Computed values

Task: estimate the ωB97X-D3(BJ) result for gaseous AlCl2⁺ (singlet, cation of: aluminium dichloride).
Answer: r(Al-Cl) (center to ligand) 1.993 angstrom and angle between two Al–Cl bonds 180 °